Computed values

amorphous InGaZnO4, O atom (of a hydroxyl; neighbours Zn at 2.08 Å (which has 4 O), Ga at 2.13 Å (5 O), In at 2.18 Å (5 O); H at 0.974 Å; 0.97 Å from the defect) at interstitial H (charge +1; as a hydroxyl; nearest metals Zn at 2.5 Å, Ga at 2.5 Å, In at 2.6 Å, In at 3.4 Å and In at 3.4 Å) by LAK with a full core hole on r²SCAN geometries (remark: such values missed their lab check; a learned potential made the glass) -> shift of the onset of the O K-edge absorption (relative to the same atom without the defect) 2.24 eV, shift of the centroid of the O K-edge absorption (relative to the same atom without the defect) 0.37 eV